Simulation summary

According to GGA-PBEsol, Ag8Nb (I4/mmm) has a formation energy from the elements of 0.20 eV per atom.